DFT results

C2 Si1 Ti1 [R3m]; MACE-MPA-0 (machine-learned potential) (remark: without LO-TO splitting); ω_max(Γ): 615 cm⁻¹
β-lithium aluminide [Fd-3m], pressure: 5 GPa; GGA-PBEsol; average DOS within approximately ±0.2 eV of the Fermi level: 0.168 states/eV per atom; mean magnitude of the group velocity on the Fermi surface: 5.370 10⁵ m/s; intraband plasma frequency ωp (isotropic average): 2.944 eV; direction-averaged resistivity scaling figure of merit (ρ0λ): 31.59 10⁻¹⁶ Ω m²